Relaxed structures from a DFT study of a Ge vacancy near the interface of SiO2 on relaxed Si0.25Ge0.75(001)

They can include metastable forms and reference structures, such as a clean host or a free molecule. Learned potentials proposed many of the starting structures, and made any amorphous part.

A periodic cell (Ge69H4O72Si66, charge -3, net moment 1 μB), relaxed in r2SCAN:
211
Lattice="11.2212 0 0 0 11.2212 0 0.0683 0.5976 30.4881" pbc="T T T"
O 10.63 5.461 0.1
O 11.145 0.338 0.338
O 3.631 11.22 0.291
O 5.367 9.3 0.449
Ge 6.744 1.164 0.53
Ge 1.686 7.433 0.567
Si 4.818 4.809 0.76
Si 6.699 6.384 0.769
Si 1.011 1.456 0.882
Si 9.669 4.439 0.943
Si 10.124 10.387 0.886
Si 5.879 8.391 1.736
Si 2.82 0.269 1.763
Ge 2.914 5.79 1.915
Ge 5.683 2.908 1.955
Ge 8.403 0.215 2.116
Ge 0.186 8.731 2.067
Ge 11.044 2.956 2.216
Ge 8.356 5.757 2.343
Ge 4.126 1.594 3.314
Ge 4.307 7.258 3.306
Ge 7.06 9.823 3.338
Ge 1.457 4.38 3.379
Ge 9.871 7.327 3.441
Ge 1.589 10.246 3.429
Ge 7.051 4.174 3.586
Ge 9.817 1.46 3.735
Ge 5.57 0.099 4.676
Si 2.904 8.664 4.708
Si 2.745 2.913 4.814
Ge 5.565 5.721 4.802
Ge 0.024 5.807 4.785
Si 8.514 8.68 4.875
Si 8.458 2.926 5.02
Ge 1.12 1.295 5.8
Ge 10.055 10.26 5.939
Si 4.119 4.336 6.13
Ge 7.069 7.189 6.104
Ge 1.446 7.29 6.124
Si 4.216 9.979 6.149
Ge 6.974 1.498 6.203
Si 9.867 4.389 6.226
Ge 2.745 0.2 7.414
Ge 0.093 2.917 7.454
Ge 5.544 2.973 7.536
Ge 2.79 5.786 7.528
Ge 5.635 8.605 7.516
Si 11.208 8.683 7.463
Ge 8.479 11.328 7.534
Ge 8.456 5.801 7.56
Ge 4.133 1.562 8.947
Ge 9.824 1.618 8.929
Ge 7.036 4.349 8.95
Ge 4.205 7.207 8.938
Ge 9.863 7.273 8.924
Ge 1.427 9.963 8.911
Ge 1.396 4.349 8.95
Ge 7.046 9.982 8.969
Ge 5.592 5.763 10.343
Ge 11.195 5.763 10.345
Si 2.829 8.602 10.346
Ge 11.222 11.383 10.339
Si 2.82 3.009 10.356
Si 8.46 2.986 10.351
Si 8.433 8.611 10.351
Ge 5.596 11.391 10.357
Ge 1.439 1.612 11.747
Ge 7.058 1.609 11.744
Si 4.192 4.374 11.733
Si 9.805 4.355 11.741
Ge 1.431 7.164 11.717
Ge 7.023 7.195 11.726
Si 4.214 9.974 11.723
Si 9.799 9.983 11.702
Ge 5.639 3.063 13.129
Ge 8.408 5.74 13.119
Ge 11.167 8.561 13.054
Ge 2.881 11.396 13.122
Ge 8.467 11.379 13.146
Ge 11.224 3.015 13.176
Ge 2.809 5.728 13.171
Ge 5.574 8.582 13.151
Ge 1.372 9.966 14.4
Ge 9.819 7.111 14.528
Ge 4.322 1.618 14.553
Ge 9.828 1.608 14.602
Ge 4.126 7.196 14.607
Ge 7.074 9.928 14.551
Ge 1.433 4.346 14.693
Ge 6.981 4.468 14.656
Si 8.496 8.543 15.925
Si 2.648 8.6 15.901
Ge 0.069 11.358 15.942
Si 2.866 2.881 16.032
Si 8.411 3.021 15.96
Ge 5.748 11.375 15.977
Ge 11.232 5.833 16.106
Ge 5.553 5.933 16.125
Ge 3.758 10.376 17.014
Si 2.028 0.865 17.114
Si 10.304 9.521 17.105
Si 0.824 7.84 17.249
Si 7.214 1.552 17.325
Si 4.26 4.302 17.363
Si 7.048 7.398 17.419
Ge 9.887 4.22 17.451
H 10.899 3.184 17.969
O 8.412 0.921 18.311
O 7.727 6.3 18.412
Si 5.548 2.673 18.516
O 3.313 5.07 18.525
O 6.482 8.555 18.476
H 3.952 10.024 18.49
O 9.889 9.946 18.66
O 1.855 0.813 18.788
O 1.02 7.699 18.913
O 4.371 1.611 18.975
Si 8.878 5.498 19.206
Si 9.006 11.089 19.381
Si 2.936 1.58 19.713
O 0.898 5.205 19.666
Si 2.391 4.617 19.772
O 9.944 6.595 19.787
O 2.291 3.036 19.897
O 6.206 3.174 19.921
Si 0.325 6.691 19.967
Si 6.657 9.163 19.962
O 7.709 10.383 20.063
O 9.962 0.61 20.492
O 8.155 4.821 20.509
O 5.217 9.694 20.524
Si 6.711 4.26 20.978
O 7.156 8.014 21.017
O 5.587 5.425 21.052
O 3.201 0.968 21.176
O 2.982 5.128 21.18
O 3.976 7.508 21.297
O 0.669 7.128 21.485
Si 4.229 5.969 21.721
Si 4.429 8.988 21.759
Si 10.563 11.457 21.958
O 3.135 9.821 22.231
O 10.072 9.939 22.191
O 0.956 11.451 22.187
O 6.859 3.495 22.385
Si 2.566 11.342 22.38
Si 6.95 7.988 22.625
O 5.548 8.774 22.943
O 9.921 1.226 23.059
Si 0.508 6.86 23.066
O 6.92 6.468 23.157
O 4.237 5.806 23.33
O 11.023 5.444 23.389
O 8.155 8.684 23.402
Si 9.686 9.126 23.521
O 10.753 7.955 23.72
O 3.095 0.662 23.811
O 1.936 6.95 23.803
Si 6.573 3.047 23.904
O 5.189 2.235 24.044
O 7.719 1.997 24.345
Si 9.331 1.932 24.389
O 9.867 3.433 24.419
Si 3.215 6.267 24.507
Si 10.152 4.98 24.679
Si 7.184 5.914 24.666
O 6.576 4.412 24.794
O 8.783 5.827 24.84
O 9.729 10.04 24.812
Si 4.095 1.378 24.877
O 2.807 4.971 25.36
O 3.93 7.361 25.446
O 9.777 1.179 25.746
O 3.215 2.42 25.727
O 6.527 6.986 25.693
O 4.8 11.561 25.91
O 10.995 5.173 26.027
O 0.649 10.816 26.148
Si 10.253 10.883 26.054
Si 5.192 7.578 26.445
Si 3.241 3.86 26.451
O 5.227 9.149 26.83
O 4.687 4.193 27.077
Si 4.555 10.59 27.214
O 9.623 10.246 27.393
O 2.944 10.478 27.377
Si 10.757 5.108 27.631
Si 1.454 11.048 27.552
O 2.218 3.836 27.666
O 5.022 6.703 27.785
O 1.339 1.395 27.868
O 9.246 5.597 27.959
O 10.966 3.576 28.155
Si 5.271 5.157 28.245
O 6.838 4.77 28.322
O 0.616 6.124 28.279
Si 1.191 2.885 28.465
O 5.154 11.157 28.607
O 0.678 10.206 28.688
Si 10.336 9.729 28.768
O 10.37 8.133 28.939
Si 8.096 5.437 29.098
Si 0.233 7.063 29.572
O 4.55 4.965 29.665
O 7.538 6.831 29.745
H 7.489 2.306 29.759
O 1.552 2.887 30.016
O 9.528 10.398 29.976
O 8.689 4.468 30.262
Si 5.172 11.357 30.268
H 2.76 9.005 30.439

A periodic cell (Ge69H4O72Si66, charge -4), relaxed in r2SCAN:
211
Lattice="11.2212 0 0 0 11.2212 0 0.0683 0.5976 30.4881" pbc="T T T"
O 10.551 5.55 0.074
O 11.158 0.342 0.339
O 3.577 11.152 0.418
O 5.379 9.303 0.47
Ge 6.699 1.19 0.551
Ge 1.681 7.445 0.565
Si 4.804 4.828 0.762
Si 6.686 6.396 0.761
Si 0.991 1.491 0.88
Si 9.646 4.487 0.932
Si 10.11 10.413 0.891
Si 5.896 8.387 1.753
Si 2.788 0.354 1.861
Ge 2.899 5.788 1.924
Ge 5.642 2.928 1.982
Ge 8.395 0.245 2.109
Ge 0.139 8.715 2.051
Ge 11.051 3.043 2.164
Ge 8.32 5.763 2.353
Ge 4.322 7.248 3.306
Ge 7.077 9.84 3.344
Ge 4.113 1.636 3.405
Ge 1.499 4.338 3.429
Ge 1.593 10.126 3.435
Ge 9.878 7.296 3.454
Ge 7.013 4.191 3.614
Ge 9.832 1.554 3.66
Si 2.952 8.634 4.744
Ge 5.573 11.303 4.696
Ge 5.537 5.701 4.831
Ge 0.028 5.77 4.792
Si 8.529 8.669 4.867
Si 2.571 2.751 4.967
Si 8.467 2.959 4.993
Ge 0.438 0.529 5.133
Si 4.074 4.263 6.105
Ge 1.483 7.231 6.116
Ge 7.078 7.174 6.116
Si 9.968 10.097 6.101
Ge 7.009 1.493 6.181
Si 4.213 9.992 6.198
Si 9.902 4.348 6.259
Ge 2.634 0.313 7.244
Ge 0.231 2.755 7.247
Ge 5.542 2.941 7.524
Ge 2.804 5.726 7.54
Ge 0.034 8.637 7.533
Ge 5.647 8.589 7.515
Ge 8.464 5.764 7.556
Ge 8.508 11.355 7.561
Ge 4.109 1.5 8.899
Ge 9.905 1.665 8.892
Ge 1.35 4.269 8.891
Ge 7.036 4.317 8.94
Ge 4.21 7.184 8.932
Ge 1.528 10.024 8.909
Ge 9.842 7.207 8.968
Ge 7.064 9.967 8.963
Si 2.831 2.988 10.314
Si 8.476 2.958 10.336
Ge 5.598 5.74 10.337
Ge 11.22 5.714 10.344
Si 2.844 8.589 10.348
Ge 0.023 11.379 10.319
Ge 5.606 11.388 10.34
Si 8.441 8.597 10.361
Ge 1.458 1.604 11.732
Ge 7.073 1.593 11.737
Si 4.191 4.347 11.717
Si 9.813 4.329 11.736
Ge 1.447 7.143 11.709
Ge 7.027 7.176 11.726
Si 4.239 9.956 11.716
Si 9.824 9.977 11.692
Ge 11.184 8.547 13.044
Ge 5.645 3.047 13.12
Ge 8.42 5.723 13.115
Ge 2.897 11.384 13.108
Ge 8.484 11.366 13.14
Ge 11.241 3 13.172
Ge 2.819 5.704 13.167
Ge 5.587 8.568 13.156
Ge 1.385 9.958 14.393
Ge 9.832 7.102 14.522
Ge 7.089 9.919 14.55
Ge 4.327 1.609 14.551
Ge 9.842 1.596 14.599
Ge 6.984 4.455 14.65
Ge 4.131 7.182 14.603
Ge 1.445 4.33 14.696
Si 8.51 8.534 15.925
Si 2.658 8.592 15.898
Ge 0.085 11.351 15.945
Si 2.873 2.868 16.043
Si 8.419 3.011 15.955
Ge 5.758 11.367 15.975
Ge 11.246 5.826 16.103
Ge 5.559 5.927 16.126
Ge 3.768 10.366 17.018
Si 2.042 0.853 17.127
Si 10.319 9.514 17.102
Si 0.835 7.832 17.247
Si 7.22 1.548 17.323
Ge 9.891 4.218 17.448
Si 4.265 4.298 17.365
Si 7.056 7.394 17.418
H 10.899 3.186 17.987
O 8.415 0.921 18.321
O 7.727 6.304 18.43
Si 5.558 2.676 18.514
O 3.318 5.067 18.537
O 6.496 8.559 18.478
H 3.959 10.01 18.494
O 9.904 9.944 18.662
O 1.871 0.807 18.809
O 1.033 7.695 18.916
O 4.387 1.614 18.996
Si 8.886 5.498 19.206
Si 9.022 11.088 19.377
Si 2.951 1.583 19.724
O 0.905 5.207 19.696
Si 2.399 4.618 19.783
O 9.95 6.596 19.794
O 2.299 3.037 19.919
O 6.216 3.186 19.921
Si 0.331 6.697 19.971
Si 6.674 9.166 19.961
O 7.734 10.377 20.077
O 9.983 0.616 20.485
O 8.168 4.829 20.522
O 5.237 9.705 20.531
Si 6.72 4.271 20.976
O 7.161 8.011 21.018
O 5.599 5.44 21.057
O 3.221 0.982 21.194
O 2.994 5.134 21.193
O 3.985 7.52 21.299
O 0.665 7.155 21.49
Si 4.239 5.981 21.723
Si 4.445 8.998 21.76
Si 10.582 11.476 21.952
O 3.153 9.832 22.241
O 10.079 9.964 22.2
O 0.973 11.46 22.198
O 6.852 3.51 22.389
Si 2.584 11.352 22.392
Si 6.959 7.99 22.624
O 5.561 8.78 22.947
O 9.945 1.26 23.044
Si 0.518 6.9 23.072
O 6.927 6.475 23.17
O 4.248 5.83 23.335
O 11.031 5.488 23.407
O 8.171 8.682 23.394
Si 9.689 9.153 23.527
O 10.778 8.003 23.74
O 3.113 0.666 23.827
O 1.952 6.988 23.799
Si 6.584 3.062 23.909
O 5.204 2.247 24.065
O 7.731 2.006 24.332
Si 9.343 1.965 24.369
O 9.853 3.474 24.39
Si 3.226 6.302 24.507
Si 10.156 5.012 24.688
Si 7.192 5.934 24.682
O 6.601 4.424 24.806
O 9.689 10.076 24.814
Si 4.101 1.397 24.895
O 8.793 5.866 24.86
O 2.807 5.011 25.361
O 3.94 7.398 25.446
O 9.804 1.225 25.728
O 3.209 2.456 25.711
O 6.528 7.007 25.705
O 11.001 5.167 26.038
Si 10.242 10.92 26.043
O 4.797 11.598 25.952
O 0.635 10.817 26.124
Si 3.239 3.891 26.444
Si 5.194 7.606 26.458
O 5.23 9.177 26.854
O 4.686 4.217 27.067
Si 4.536 10.61 27.246
O 2.923 10.472 27.347
O 9.606 10.315 27.392
Si 1.444 11.066 27.524
Si 10.756 5.116 27.644
O 2.215 3.863 27.657
O 1.346 1.421 27.806
O 5.01 6.722 27.788
O 9.242 5.603 27.95
O 10.972 3.586 28.173
Si 5.267 5.174 28.246
O 6.835 4.793 28.302
O 0.611 6.137 28.289
Si 1.202 2.892 28.452
O 0.665 10.258 28.677
O 5.07 11.177 28.662
Si 10.328 9.772 28.755
O 10.376 8.174 28.87
Si 8.09 5.455 29.092
Si 0.214 7.109 29.558
H 7.412 2.302 29.747
O 4.548 4.966 29.66
O 7.533 6.85 29.732
O 1.594 2.849 29.992
O 9.524 10.413 29.977
O 8.673 4.484 30.254
Si 5.124 11.365 30.336
H 2.736 9.032 30.425

A periodic cell (Ge69H4O72Si66, charge -4), relaxed in r2SCAN:
211
Lattice="11.2212 0 0 0 11.2212 0 0.0683 0.5976 30.4881" pbc="T T T"
O 10.586 5.508 0.096
O 11.146 0.352 0.321
O 3.578 11.215 0.304
Ge 6.706 1.196 0.521
O 5.351 9.334 0.477
Ge 1.663 7.475 0.596
Si 4.802 4.843 0.759
Si 6.683 6.414 0.763
Si 0.984 1.484 0.893
Si 10.098 10.436 0.904
Si 9.65 4.468 0.952
Si 5.892 8.414 1.744
Si 2.791 0.291 1.79
Ge 2.9 5.812 1.92
Ge 5.664 2.941 1.954
Ge 8.399 0.313 2.116
Ge 0.168 8.786 2.105
Ge 10.985 2.966 2.218
Ge 8.331 5.788 2.35
Ge 4.129 1.603 3.317
Ge 4.333 7.253 3.303
Ge 7.097 9.862 3.322
Ge 1.442 4.362 3.355
Ge 9.875 7.341 3.455
Ge 1.61 10.255 3.492
Ge 7.034 4.193 3.597
Ge 9.91 1.382 3.805
Ge 5.581 0.098 4.674
Si 2.941 8.647 4.699
Si 2.702 2.875 4.81
Ge 5.559 5.709 4.807
Ge 0.027 5.792 4.776
Si 8.483 2.926 4.944
Si 8.552 8.733 4.886
Ge 1.045 1.147 5.717
Si 10.054 10.252 5.974
Si 4.102 4.307 6.121
Ge 7.089 7.198 6.092
Ge 1.476 7.26 6.097
Ge 7.004 1.511 6.167
Si 9.859 4.37 6.207
Si 4.237 9.966 6.153
Ge 2.744 0.188 7.387
Ge 0.091 2.869 7.4
Ge 5.552 2.952 7.517
Ge 2.793 5.758 7.525
Ge 8.459 5.785 7.549
Ge 5.653 8.59 7.514
Ge 11.193 8.673 7.455
Ge 8.499 11.319 7.495
Ge 4.138 1.542 8.928
Ge 9.832 1.605 8.914
Ge 1.385 4.307 8.923
Ge 7.036 4.332 8.933
Ge 4.209 7.19 8.93
Ge 1.461 9.964 8.924
Ge 9.848 7.224 8.954
Ge 7.07 9.972 8.953
Si 2.825 2.989 10.341
Si 8.461 2.968 10.34
Ge 5.596 5.745 10.335
Ge 11.198 5.719 10.345
Ge 5.604 11.374 10.342
Ge 11.23 11.371 10.333
Si 2.841 8.583 10.352
Si 8.435 8.593 10.353
Ge 1.444 1.599 11.743
Ge 7.06 1.59 11.737
Si 9.807 4.327 11.742
Si 4.194 4.355 11.723
Ge 1.434 7.138 11.711
Ge 7.022 7.179 11.727
Si 4.227 9.957 11.72
Si 9.807 9.966 11.698
Ge 5.643 3.048 13.123
Ge 8.413 5.723 13.114
Ge 11.173 8.542 13.05
Ge 2.887 11.38 13.114
Ge 8.474 11.363 13.143
Ge 11.229 2.995 13.18
Ge 2.815 5.709 13.169
Ge 5.58 8.568 13.157
Ge 1.376 9.951 14.396
Ge 9.822 7.098 14.529
Ge 4.324 1.605 14.55
Ge 9.831 1.592 14.604
Ge 4.126 7.184 14.607
Ge 7.081 9.916 14.554
Ge 1.437 4.331 14.694
Ge 6.982 4.457 14.654
Si 8.505 8.536 15.931
Si 2.647 8.588 15.902
Ge 0.074 11.344 15.944
Si 2.87 2.869 16.035
Si 8.411 3.009 15.956
Ge 5.754 11.365 15.979
Ge 11.24 5.824 16.108
Ge 5.556 5.925 16.125
Ge 3.761 10.363 17.014
Si 2.032 0.853 17.118
Si 10.312 9.511 17.112
Si 7.216 1.546 17.327
Si 0.826 7.833 17.253
Ge 9.886 4.212 17.448
Si 4.262 4.295 17.362
Si 7.05 7.394 17.42
H 10.892 3.178 17.985
O 8.416 0.92 18.321
O 7.722 6.299 18.423
Si 5.55 2.67 18.513
O 3.311 5.065 18.527
O 6.487 8.553 18.482
H 3.95 10.01 18.491
O 9.895 9.94 18.67
O 1.861 0.805 18.797
O 1.024 7.691 18.921
O 4.378 1.605 18.984
Si 8.878 5.491 19.203
Si 9.013 11.087 19.383
Si 2.942 1.577 19.715
O 0.898 5.197 19.682
Si 2.394 4.613 19.774
O 9.943 6.587 19.791
O 2.296 3.032 19.905
O 6.199 3.178 19.924
Si 0.323 6.686 19.97
Si 6.663 9.164 19.964
O 7.718 10.381 20.074
O 9.969 0.611 20.496
O 8.158 4.818 20.513
O 5.224 9.698 20.531
Si 6.71 4.264 20.976
O 7.158 8.016 21.024
O 5.592 5.436 21.054
O 3.207 0.972 21.183
O 2.988 5.129 21.182
O 3.975 7.514 21.3
O 0.659 7.13 21.491
Si 4.231 5.974 21.72
Si 4.433 8.993 21.763
Si 10.568 11.467 21.963
O 3.14 9.827 22.239
O 10.073 9.952 22.207
O 0.961 11.458 22.197
O 6.85 3.504 22.387
Si 2.571 11.348 22.387
Si 6.952 7.992 22.63
O 5.55 8.776 22.948
O 9.928 1.245 23.059
Si 0.507 6.872 23.073
O 6.925 6.473 23.166
O 4.237 5.813 23.331
O 11.026 5.457 23.408
O 8.156 8.691 23.407
Si 9.685 9.138 23.535
O 10.755 7.969 23.729
O 3.1 0.669 23.817
O 1.939 6.967 23.8
Si 6.573 3.058 23.908
O 5.191 2.246 24.053
O 7.721 2.007 24.34
Si 9.332 1.948 24.389
O 9.864 3.45 24.424
Si 3.218 6.283 24.506
Si 10.155 4.995 24.698
Si 7.187 5.926 24.677
O 6.582 4.421 24.8
O 9.717 10.05 24.826
Si 4.093 1.392 24.887
O 8.786 5.843 24.854
O 2.806 4.994 25.365
O 3.934 7.385 25.434
O 9.776 1.195 25.744
O 3.207 2.443 25.719
O 6.526 7.002 25.697
O 4.795 11.583 25.925
O 10.998 5.182 26.044
O 0.64 10.828 26.148
Si 10.245 10.899 26.064
Si 5.188 7.596 26.446
Si 3.237 3.878 26.455
O 5.223 9.167 26.829
O 4.686 4.205 27.074
Si 4.544 10.604 27.228
O 9.613 10.282 27.407
O 2.932 10.485 27.364
Si 1.448 11.067 27.553
O 2.213 3.855 27.667
Si 10.758 5.124 27.653
O 1.343 1.418 27.849
O 5.004 6.715 27.777
O 9.244 5.611 27.961
O 10.967 3.589 28.167
Si 5.268 5.172 28.246
O 6.837 4.8 28.305
O 0.617 6.139 28.3
Si 1.194 2.899 28.474
O 5.124 11.165 28.624
O 0.67 10.238 28.692
Si 10.331 9.755 28.781
O 10.374 8.158 28.911
Si 8.09 5.461 29.101
Si 0.224 7.095 29.586
H 7.405 2.337 29.723
O 4.546 4.978 29.66
O 7.529 6.858 29.735
O 1.565 2.89 30.018
O 9.524 10.404 29.995
O 8.669 4.492 30.266
Si 5.135 11.386 30.293
H 2.741 9.03 30.443

A periodic cell (Ge69H4O72Si66, charge -3, net moment 1 μB), relaxed in r2SCAN:
211
Lattice="11.2212 0 0 0 11.2212 0 0.0683 0.5976 30.4881" pbc="T T T"
O 10.56 5.552 0.076
O 11.152 0.335 0.344
O 3.577 11.143 0.44
Ge 6.69 1.188 0.542
Ge 1.681 7.444 0.533
O 5.38 9.299 0.466
Si 4.809 4.831 0.753
Si 6.694 6.395 0.757
Si 0.985 1.489 0.868
Si 9.649 4.487 0.921
Si 10.1 10.401 0.87
Si 5.895 8.388 1.749
Si 2.78 0.364 1.863
Ge 2.904 5.804 1.902
Ge 5.644 2.931 1.974
Ge 0.128 8.694 2.019
Ge 8.383 0.232 2.089
Ge 11.056 3.045 2.153
Ge 8.327 5.758 2.346
Ge 4.314 7.259 3.302
Ge 7.068 9.842 3.344
Ge 4.109 1.657 3.4
Ge 1.509 4.357 3.395
Ge 9.873 7.293 3.445
Ge 1.57 10.103 3.402
Ge 9.813 1.554 3.623
Ge 7.016 4.195 3.606
Ge 5.568 0.104 4.69
Si 2.928 8.639 4.741
Ge 5.541 5.714 4.827
Ge 0.045 5.775 4.773
Si 2.574 2.794 4.944
Si 8.52 8.662 4.862
Si 8.465 2.942 4.984
Ge 0.385 0.47 5.056
Si 4.082 4.276 6.093
Ge 1.481 7.229 6.123
Ge 7.079 7.173 6.111
Si 9.957 10.083 6.09
Ge 7.007 1.492 6.188
Si 9.934 4.321 6.214
Si 4.181 10.025 6.171
Ge 0.262 2.765 7.345
Ge 2.623 0.317 7.368
Ge 5.544 2.952 7.519
Ge 2.82 5.735 7.537
Ge 0.026 8.633 7.53
Ge 5.629 8.609 7.523
Ge 8.486 5.744 7.558
Ge 8.51 11.349 7.555
Ge 4.135 1.533 8.936
Ge 9.905 1.631 8.916
Ge 1.394 4.298 8.931
Ge 7.043 4.313 8.941
Ge 4.215 7.187 8.938
Ge 9.846 7.203 8.97
Ge 1.496 9.998 8.951
Ge 7.068 9.968 8.964
Si 8.482 2.958 10.341
Ge 5.61 5.744 10.342
Si 2.847 3 10.354
Ge 11.222 5.724 10.359
Si 2.853 8.579 10.365
Si 8.44 8.591 10.366
Ge 5.622 11.384 10.355
Ge 11.239 11.368 10.362
Ge 7.083 1.594 11.749
Si 9.819 4.327 11.745
Si 4.211 4.358 11.74
Ge 1.453 7.141 11.727
Ge 7.031 7.176 11.735
Si 4.243 9.957 11.726
Si 9.816 9.965 11.714
Ge 1.463 1.605 11.751
Ge 5.658 3.05 13.135
Ge 8.425 5.722 13.121
Ge 11.186 8.541 13.06
Ge 2.904 11.384 13.121
Ge 11.245 3 13.185
Ge 2.829 5.706 13.183
Ge 5.592 8.568 13.164
Ge 8.484 11.363 13.156
Ge 1.393 9.954 14.4
Ge 9.837 7.093 14.533
Ge 4.337 1.607 14.559
Ge 9.846 1.595 14.611
Ge 4.14 7.184 14.615
Ge 7.09 9.917 14.561
Ge 1.451 4.331 14.707
Ge 6.997 4.456 14.662
Si 8.513 8.528 15.928
Si 2.664 8.591 15.906
Ge 0.09 11.347 15.947
Si 2.882 2.866 16.044
Si 8.428 3.013 15.967
Ge 5.761 11.364 15.985
Ge 11.249 5.82 16.116
Ge 5.568 5.924 16.132
Ge 3.772 10.365 17.024
Si 2.046 0.853 17.13
Si 10.32 9.511 17.104
Si 7.222 1.548 17.328
Si 0.839 7.831 17.251
Si 4.27 4.298 17.371
Si 7.062 7.392 17.424
Ge 9.899 4.215 17.465
H 10.909 3.181 17.99
O 8.421 0.913 18.309
O 7.734 6.297 18.425
Si 5.561 2.674 18.525
O 3.318 5.072 18.528
O 6.498 8.557 18.475
H 3.965 10.009 18.499
O 9.903 9.939 18.659
O 1.873 0.806 18.806
O 1.034 7.702 18.916
O 4.386 1.614 18.997
Si 8.89 5.501 19.217
Si 9.023 11.085 19.377
Si 2.948 1.587 19.726
O 0.907 5.215 19.686
Si 2.4 4.623 19.778
O 9.954 6.603 19.793
O 2.296 3.042 19.898
O 6.227 3.185 19.924
Si 0.334 6.704 19.975
Si 6.671 9.165 19.961
O 7.73 10.379 20.07
O 9.986 0.616 20.476
O 8.17 4.832 20.528
O 5.233 9.704 20.522
Si 6.721 4.273 20.985
O 7.159 8.011 21.016
O 5.598 5.439 21.054
O 3.211 0.993 21.197
O 2.996 5.132 21.186
O 3.983 7.52 21.293
O 0.673 7.16 21.49
Si 4.239 5.982 21.721
Si 4.44 8.999 21.755
Si 10.577 11.472 21.947
O 3.147 9.834 22.23
O 10.075 9.957 22.181
O 0.967 11.461 22.2
O 6.853 3.511 22.395
Si 2.578 11.353 22.392
Si 6.955 7.993 22.623
O 5.556 8.784 22.941
O 9.925 1.25 23.034
Si 0.52 6.906 23.073
O 6.92 6.478 23.17
O 4.244 5.831 23.333
O 11.036 5.491 23.402
O 8.166 8.685 23.392
Si 9.686 9.154 23.515
O 10.773 8.005 23.736
O 3.11 0.661 23.828
O 1.951 6.998 23.804
Si 6.58 3.064 23.915
O 5.197 2.252 24.067
O 7.724 2.006 24.341
Si 9.337 1.964 24.36
O 9.846 3.474 24.362
Si 3.225 6.307 24.506
Si 10.153 5.008 24.673
Si 7.192 5.936 24.68
O 6.597 4.427 24.81
O 9.691 10.091 24.792
Si 4.096 1.398 24.893
O 8.794 5.866 24.852
O 2.803 5.017 25.362
O 3.944 7.4 25.445
O 9.809 1.233 25.721
O 3.201 2.456 25.709
O 6.534 7.009 25.709
O 10.995 5.146 26.03
Si 10.241 10.925 26.028
O 4.791 11.601 25.956
O 0.635 10.817 26.117
Si 3.233 3.892 26.439
Si 5.198 7.609 26.456
O 5.232 9.179 26.86
O 4.679 4.216 27.067
Si 4.53 10.608 27.242
O 2.918 10.462 27.347
O 9.601 10.31 27.373
Si 1.441 11.06 27.517
Si 10.751 5.105 27.632
O 2.209 3.864 27.654
O 1.347 1.413 27.809
O 5.011 6.725 27.789
O 9.24 5.599 27.947
O 10.967 3.58 28.177
Si 5.262 5.176 28.239
O 6.829 4.791 28.309
O 0.604 6.132 28.277
Si 1.2 2.888 28.443
Si 10.319 9.77 28.734
O 0.657 10.253 28.67
O 5.053 11.18 28.666
O 10.365 8.172 28.867
Si 8.088 5.453 29.085
Si 0.206 7.105 29.538
H 7.409 2.309 29.747
O 4.545 4.972 29.659
O 7.538 6.851 29.734
O 1.592 2.845 29.987
O 9.514 10.414 29.958
O 8.674 4.485 30.252
Si 5.116 11.36 30.331
H 2.729 9.049 30.413
